Ga2LuInO6 [R3] by HSEsol (remark: doubtful: it includes the strain energy of another functional's geometry) => alloy formation enthalpy from the R3 parent compounds GaLuO3 and GaInO3 3.417 meV per atom
Ga4Lu3InO12 [R3] by HSEsol (remark: doubtful: it includes the strain energy of another functional's geometry) => alloy formation enthalpy from the R3 parent compounds GaLuO3 and GaInO3 2.194 meV per atom